compound  symmetry  case  method  remark  result  observed
Cs₂SiH₆  Fm3̄m  -2% uniaxial strain along [001]  GAM  doubtful  harmonic average of the effective mass of holes over crystal directions 1.913 m_0  -
ordered Ga₀.₇₅Al₀.₂₅N  P3m1  -0.8% uniaxial strain along [0001]  PBEsol  -  harmonic average of the effective mass of holes over crystal directions 0.670 m_0; elastic strain energy 0.803 meV per atom; uniaxial stress (+ tensile, − compressive) -2.761 GPa  -
C4H16Cl6N2Pt  Immm  -  r2SCAN+rVV10  doubtful  harmonic average of the effective mass of holes over crystal directions 4.602 m_0  -
Cu₂BiAlSe₄  I4̄2m  on the lattice of Cu2TlAlSe4  PBEsol  doubtful: the gap is so narrow that the bands may be inverted  harmonic average of the effective mass of holes over crystal directions 0.480 m_0  -
PbMg7S6Se2  P3m1  -  optB88-vdW  -  harmonic average of the effective mass of holes over crystal directions 4.342 m_0  -
C₄H₈N₂O₂Se  P1̄  -  rVV10  doubtful  harmonic average of the effective mass of holes over crystal directions 3.350 m_0  -
KMnCl3  Pm-3m  -3% biaxial strain in the (111) plane  HSE06  doubtful  harmonic average of the effective mass of holes over crystal directions 0.953 m_0  -
AgGaSe₂O₈  C2/m  +3.6% uniaxial strain along [001], other dimensions held  HSE06  doubtful  harmonic average of the effective mass of holes over crystal directions 3.410 m_0  -
SiC  P3m1  +1% uniaxial strain along [1-100]  PBEsol  -  harmonic average of the effective mass of holes over crystal directions 0.656 m_0; 50th-percentile optical transition energy 7.138 eV; elastic strain energy 1.467 meV per atom; uniaxial stress (+ tensile, − compressive) 4.598 GPa  unstrained SiC (6H, P63mc): hole mass = 1 m_e (single overall value)
ordered Hf₀.₂₅Ti₀.₇₅O₂  Immm  -  GFN1-xTB (tight binding)  -  harmonic average of the effective mass of holes over crystal directions 0.797 m_0  -
WMo₂S₆  -  2D sheet, +1.5% biaxial strain in its plane  GFN1-xTB (tight binding)  -  harmonic average of the effective mass of holes over crystal directions 1.146 m_0; elastic strain energy 4.877 meV per atom; avg. in-plane σ2D (tension > 0) 1.662 N/m  -
C₆H₂Br₂N₂O  P2₁2₁2₁  at 1 GPa  r2SCAN+rVV10  doubtful  harmonic average of the effective mass of holes over crystal directions 5.462 m_0  -
PbTi2SnO6  Amm2  -1.5% uniaxial strain along [100]  r2SCAN  doubtful  harmonic average of the effective mass of holes over crystal directions 0.616 m_0  -
C8H12N4  P-1  -1.2% uniaxial strain along [001]  HSE06+D3  doubtful  harmonic average of the effective mass of holes over crystal directions 8.379 m_0  -
θ-Al2O3  C2/m  +2.25% shear strain between [100] and [010]  r2SCAN  -  harmonic average of the effective mass of holes over crystal directions 4.062 m_0; elastic strain energy 1.994 meV per atom; shear stress σs 3.012 GPa  -
Pb4SnSTe4  R-3m  -  r2SCAN  -  harmonic average of the effective mass of holes over crystal directions 0.140 m_0  -